{"compound": "TiO2 in the anatase structure with Ti-site substitution of 4 Zr per 8 f.u.", "system": "one SQS realization, zero-stress geometry, s.g. P21, axes in the parent anatase setting with a ≤ b", "method": "PBEsol", "remark": "the same calculation in PBEsol on the r2SCAN+rVV10 structure missed its lab check", "optical relative permittivity parallel to a": 5.54, "electronic dielectric constant ε_∞ along b": 5.54, "ε_∞ along c": 5.12}
{"compound": "single platinum solute atom on a substitutional site 4.2 Å below the (0001) surface of ruthenium", "method": "rev-vdW-DF2", "h_Pt above the clean-surface top atomic plane [angstrom]": -4.20, "deviation of the platinum atom from the regular lattice position [angstrom]": 0.01, "shortest Pt–Ru distance [angstrom]": 2.68, "Bader net atomic charge Q(Pt) [e]": -0.50, "largest atomic displacement in the host lattice [angstrom]": 0.03}
{"compound": "α-TeO2", "space_group": "P4_12_12, No. 92", "system": "Ge dopant on a Te site", "method": "r2SCAN with HSE06 band edges", "remark": "a further charge may be stable", "maximum stable charge state, q_max [e]": 0.00, "q_min (lowest stable charge state) [e]": -2}
{"compound": "free pair of neutral silver and rhenium atoms", "system": "lowest state found, impact parameter b = 0, vs. E_cm", "method": "scalar-relativistic Hartree-Fock", "remark": "not checked against measurements; lacks spin-orbit coupling, which matters here", "minimum internuclear distance at a collision energy of 1 eV [angstrom]": 2.309, "minimum internuclear distance at a collision energy of 3 eV [angstrom]": 2.098, "minimum internuclear distance at a collision energy of 10 eV [angstrom]": 1.807, "minimum internuclear distance at a collision energy of 30 eV [angstrom]": 1.522, "minimum internuclear distance at a collision energy of 100 eV [angstrom]": 1.213}
{"compound": "Co→Al substitution (Co in place of Al) at the Σ3 (112)[1-10] symmetric tilt GB in CsCl-structure NiAl", "system": "most stable site, solute coverage of 1 atom per 0.80 nm²", "method": "r2SCAN", "remark": "may not be fully relaxed", "solute-to-nearest-Al distance for the Co solute [angstrom]": 2.42, "solute-to-nearest-Ni distance for the Co solute [angstrom]": 2.47, "net Bader charge of the Co solute [e]": -0.17, "magnetic moment of the Co solute (Hirshfeld) [Bohr magnetons]": 1.86, "site volume of the Co solute from Voronoi tessellation [Å3]": 12.1}
{"compound": "elementary step MoO(NH3)Cl4* → MoO(HCl)(NH2)Cl3* on β-Mo2N(001) with Mo/N termination", "method": "rev-vdW-DF2", "remark": "this method puts whole depositions too far uphill", "Δ_rE for separately adsorbed species [eV]": 1.84}
{"compound": "W(C2H4)F5 adsorbed on W(110)", "method": "rev-vdW-DF2", "remark": "a bond is so stretched that an adsorbate may be little more than its pieces", "minimum W-W bond length between adsorbate and surface [angstrom]": 2.66, "minimum adsorbate–surface C–W distance [angstrom]": 2.21, "minimum adsorbate–surface H–W distance [angstrom]": 2.02, "minimum adsorbate–surface F–W distance [angstrom]": 2.10, "internal C-H bond length of the adsorbate [angstrom]": 1.17, "r(C–C) within the adsorbate [angstrom]": 1.51}
{"compound": "low-cristobalite SiO2(101) carrying 4.9 single silanol (≡Si–OH) sites per nm²", "system": "etch step (*O)SiF3 + H2(g) → *OH + SiHF3(g) (H2 breaking the last Si-O back bond; once the site has reacted with 2 HF), simulation cell of 1.63 nm²", "method": "transition-state theory on rev-vdW-DF2//r2SCAN+rVV10", "remark": "r2SCAN+rVV10 missed its lab check on barriers", "log10 of the reaction rate per free site in s⁻¹ from the gas phase at 1 Torr and 25 °C": -35.7, "log10 of the reaction rate per free site in s⁻¹ from the gas phase at 1 Torr and 250 °C": -19.5, "log10 of the reaction rate per free site in s⁻¹ from the gas phase at 1 Torr and 600 °C": -10.9}
{"compound": "dissociation of adsorbed SiBr3I into adsorbed SiBr3 and adsorbed I on the Si-terminated (021) surface of C49-TiSi2 (indexed with a < c < b)", "method": "harmonic transition-state theory on optB88-vdW//rev-vdW-DF2", "remark": "the same calculation in rev-vdW-DF2 missed its lab check on barriers", "log10 k_fwd (s⁻¹) at 200 °C": 12.3, "log10 k_fwd (s⁻¹) at 300 °C": 12.3, "log10 k_fwd (s⁻¹) at 400 °C": 12.3, "log10 of the reverse rate coefficient in s⁻¹ per surface site at 300 °C, for unit coverages of the reacting species": 0.6, "log10 of the reactive sticking coefficient at 300 °C": 0.0}
{"compound": "the reaction CH3CH* → CH3C* + H* on Si-terminated tetragonal MoSi2(112)", "method": "optB88-vdW//rev-vdW-DF2", "remark": "not checked against measurements", "Δ_rE for separately adsorbed species [eV]": -0.33}
{"compound": "elementary step BC* → C* + B* over the silicon-terminated (111) facet of CoSi2", "method": "harmonic transition-state theory on rev-vdW-DF2", "remark": "this method missed its lab check on barriers", "log10 k_fwd (s⁻¹) at 200 °C": -5.2, "log10 k_fwd (s⁻¹) at 300 °C": -2.0, "log10 k_fwd (s⁻¹) at 400 °C": 0.2}
{"compound": "amorphous TiO2 with 4.1 OH/nm²", "system": "reaction Ru(tmm)(CO)3 → Ru(tmm)(CO)2* + CO (Ru(tmm)(CO)3 = tricarbonyl(trimethylenemethane)ruthenium) at a full inhibitor layer of acetylacetone (enol) (bound by Hacac + OH* → C5H7O2* + H2O; 2.0 per nm²), less one molecule per cell,, 1.46 nm² supercell, gas pressure 10 Pa", "method": "transition-state theory on r2SCAN+rVV10", "remark": "not checked against measurements; from a constrained structure, not a true saddle; one patch of a glass that a learned potential made; with estimated vibrations", "Arrhenius parameter E_a for the rate constant from the adsorbed state at 250 °C [eV]": 1.89, "base-10 logarithm of the Arrhenius A factor for reaction from the adsorbed precursor state in s⁻¹ at 250 °C": 12.7, "decadic logarithm of the rate coefficient in s⁻¹ for reaction out of the adsorbed state at 250 °C": -5.4, "log10 of the backward rate constant (s⁻¹) at 250 °C": 6.3, "log10 of the probability of reaction per gas-surface collision at 250 °C": -16.5}
{"compound": "Cl transfer from Al(CH3CH(CH2)CH3)2Cl* to the Al/Ir-terminated IrAl(110) surface to give Al(CH3CH(CH2)CH3)2* and Cl*", "method": "harmonic transition-state theory on rev-vdW-DF2", "remark": "this method missed its lab check on barriers; the saddle has no imaginary mode on a rigid slab; the saddle is mainly another motion than the bond's breaking", "log10 of the reverse rate coefficient in s⁻¹ per surface site at 300 °C, for unit coverages of the reacting species": 11.3, "log10 of the reactive sticking coefficient at 300 °C": 0.0}
{"compound": "gaseous InH(OH2)", "system": "name: aquahydridoindium", "method": "PBE0-D3(BJ)//ωB97X-D3(BJ)", "remark": "not checked against measurements", "first vertical ionization energy [eV]": 7.57, "adiabatic ionization energy (AIE) [eV]": 7.14, "AEA (anion consists of loosely bound fragments) [eV]": 0.55, "anion VDE (anion is a weakly bound complex of fragments) [eV]": 0.76}
{"compound": "SiMe3Cl adsorbed on amorphous HfO2 with 6.7 F per nm²", "system": "molecularly adsorbed at 0.84 per nm²", "method": "RPA+rSE@PBEsol//r2SCAN+rVV10", "remark": "not checked against measurements; one small patch, and a learned potential made the glass; the surface is metastable, as it has a lower form", "adsorption energy (negative if bound) [eV]": -0.93}
{"compound": "amorphous In-Ga-Zn-O (In:Ga:Zn = 1:1:2)", "system": "Zn atom (bonded to 5 O; 3.59 Å from the defect) at an O vacancy (charge +2; the missing O was bonded to 2 Ga and 1 Zn; nearest metals Ga at 2.1 Å, Zn at 2.4 Å, Zn at 3.1 Å, Ga at 3.2 Å and Zn at 3.5 Å)", "method": "r2SCAN", "remark": "not checked against measurements; a learned potential made the glass; without the cell's charged background, about 0.2 eV higher per unit of positive charge; with the core hole its sign may differ", "Zn 1s binding energy shift without final-state effects, relative to the Zn average in the defect-free film [eV]": -0.04, "ΔE_B(Zn 1s, initial state) with respect to the same site in the defect-free cell [eV]": 0.20}
{"compound": "ZrO2(001) (monoclinic, fluorinated, bridging F: 7.5 nm⁻²)", "system": "surface Zr atom (bonded to 5 O and 2 F; 1.4 Å below the surface's top heavy atom; one of 4 alike)", "method": "HSE06 ΔSCF on r2SCAN+rVV10 geometries", "remark": "its lab check passed, but had no case like this; less sure for a transition metal in a compound", "Zr 3d5/2 core-level shift with respect to the substrate line [eV]": 0.33}
{"compound": "WOF⁻ + F dissociation channel of electron attachment to an isolated WOF2 molecule", "method": "B2GP-PLYP-D3(BJ)//ωB97X-D3(BJ)", "remark": "not checked against measurements; a ground state's spin is unsure", "thermochemical reaction threshold ΔE(0 K) [eV]": 4.40}
{"compound": "CH2CHCH2 adlayer on the Si-terminated NiSi2(111) surface", "system": "in-plane cell area 1.15 nm²", "method": "RPBE//rev-vdW-DF2", "remark": "not checked against measurements; the surface itself rearranges; a forced packing, past saturation", "adlayer formation energy per adsorbate at 8.7/nm², with gaseous CH4 and H2 as reference states [eV]": 4.52, "adlayer formation energy per adsorbate at 9.5/nm², with gaseous CH4 and H2 as reference states [eV]": 5.03}
{"compound": "4H-SiC (P63mc) with Sb on 1.56% of the Si sites (7.6×10²⁰ cm⁻³)", "system": "periodic array of neutral dopants, site beside 4 C (hexagonal), at the undoped r2SCAN lattice, site symmetry 3m, no spin-orbit coupling", "method": "r2SCAN", "remark": "the same calculation in HSE06 missed its lab check; another form is close in energy, and other methods may prefer it", "optical effective mass m*_opt from rigidly filling the undoped host's conduction band with as many electrons [mₑ]": 0.420, "unscreened Drude plasma frequency of the pure host with equivalent rigid-band electron doping [eV]": 1.57}
{"compound": "gaseous GeCl3(NMe2)", "system": "name: trichloro(dimethylamino)germane", "method": "binary-encounter-Bethe (BEB) theory on Hartree-Fock orbitals with an ωB97M-V threshold", "remark": "not checked against measurements", "electron-impact ionization rate constant (Maxwellian EEDF, T_e = 2 eV) [m³/s]": 3.2e-16, "electron-impact ionization rate constant (Maxwellian EEDF, T_e = 3 eV) [m³/s]": 2.9e-15, "electron-impact ionization rate constant (Maxwellian EEDF, T_e = 5 eV) [m³/s]": 2.1e-14, "electron-impact ionization rate constant (Maxwellian EEDF, T_e = 10 eV) [m³/s]": 1.2e-13}
{"compound": "amorphous Si3N4 with 4.3 NH2 and 4.3 NH per nm²", "system": "inhibitor layer of butanoic acid (bound by nPrCOOH + NH2* → C4H7O2* + NH3), 1.16 nm² cell", "method": "ωB97M-V//r2SCAN+rVV10", "remark": "r2SCAN+rVV10 missed its lab check on layers' densities and losses; one patch of a glass that a learned potential made; the slab has a lower form", "reaction energy per newly adsorbed molecule as the surface density rises from 0 to 0.9 molecules/nm² [eV]": -0.96, "reaction energy per newly adsorbed molecule as the surface density rises from 0.9 to 1.7 molecules/nm² [eV]": -0.76, "reaction energy per newly adsorbed molecule as the surface density rises from 1.7 to 2.6 molecules/nm² [eV]": -0.74, "reaction energy per newly adsorbed molecule as the surface density rises from 2.6 to 3.4 molecules/nm² [eV]": -0.56, "reaction energy per newly adsorbed molecule as the surface density rises from 3.4 to 4.3 molecules/nm² [eV]": -0.68}
{"compound": "Si-site vacancy at the Si-terminated surface of the CsCl-type RuSi(210) slab", "system": "unreconstructed surface, lowest-energy termination", "method": "r2SCAN", "remark": "not checked against measurements; this ideal face wouldn't be stable in equilibrium", "Vineyard attempt frequency across [001] [THz]": 11, "ν_imag at the saddle point (magnitude), across [001] [THz]": 2.4}
{"compound": "RhAs", "space_group": "Pnma", "system": "r2SCAN structure, axes b < a < c", "method": "r2SCAN+SOC", "G/A (ballistic) across (111) [×10¹⁵ S/m²]": 0.351}